DFT results

Sn₆Ge₅Si (P3m1, No. 156), Al(Ge) center (site 2 of 5), 1 out of 15
functional: r²SCAN
unit-cell parameter a: 4.285 angstrom
unit cell dimension c: 21.57 angstrom
⟨d⟩ from the doped site to its 4 NNs: 2.601 angstrom
volume change per atom: -0.275 %